Formula & Space group & System & Method & Remark & Energy of formation [eV] \\
\hline
In4GaAs3Sb2 & Cm & neutral Sb vacancy (next to 1 Ga and 3 In), 30-atom cell, from the pure elements & HSE06 & doubtful: it includes the strain energy of another functional's geometry & 2.12 \\
C1 Ge7 & No. 44 & neutral interstitial Cu atom, 32-atom cell, C-rich & optPBE-vdW & doubtful: it includes the strain energy of another functional's geometry & 1.18 \\
Cd2 Mg1 Se5 Sn2 & No. 8 & neutral Se monovacancy (next to 3 Cd and 3 Mg), 30-atom cell, from the pure elements & vdW-DF & doubtful: it includes the strain energy of another functional's geometry & 2.37 \\
La4Ag2O & I4/mmm & neutral La-on-Ag antisite, 35-atom cell, from the pure elements & r²SCAN & - & 1.43 \\